{"formula": "substitutional F on the O site in amorphous In-Zn-O (In:Zn = 2:1)", "case": "at an O site originally bonded to Zn at 1.87 Å, In at 2.04 Å, Zn at 2.05 Å", "xc": "HSE", "remark": "a learned potential made the glass; not checked against measurements; one site in one model; a lower form exists", "Fermi level, counted upwards from the conduction band minimum, at which the ion takes two electrons and parts into a neutral O vacancy and a distant ion (charge +1) [eV]": 0.76}
{"formula": "Cl_O in a-InGaZnO4 (cooling rate 270 K/ps)", "case": "at an O site originally bonded to Ga at 1.87 Å, Zn at 2.03 Å, Zn at 2.05 Å, In at 2.26 Å", "xc": "HSE", "remark": "a learned potential made the glass; not checked against measurements; one site in one model; includes a lasting rearrangement of the glass", "Fermi level, counted upwards from the conduction band minimum, at which the ion takes two electrons and parts into a neutral O vacancy and a distant ion (charge +1) [eV]": 0.80}
{"formula": "F on O's site in amorphous In-Ga-Zn oxide (In:Ga:Zn = 1:3:6)", "case": "mean over sites", "xc": "HISS", "remark": "a learned potential made the glass; not checked against measurements; some of the neutral vacancies are shallow in r2SCAN, and may ionise in a larger cell", "Fermi level, counted upwards from the conduction band minimum, at which the ion takes two electrons and parts into a neutral O vacancy and a distant ion (charge +1) [eV]": 0.02}
{"formula": "fluorine-on-oxygen substitutional defect in amorphous indium-gallium-zinc oxide (In:Ga:Zn molar ratio of 2:1:2)", "case": "at an O site originally bonded to Zn at 1.93 Å, Zn at 1.93 Å, In at 2.16 Å, In at 2.22 Å", "xc": "DD-PBE0", "remark": "a learned potential made the glass; not checked against measurements; one site in one model", "Fermi level, counted upwards from the conduction band minimum, at which the ion takes two electrons and parts into a neutral O vacancy and a distant ion (charge +1) [eV]": 0.68}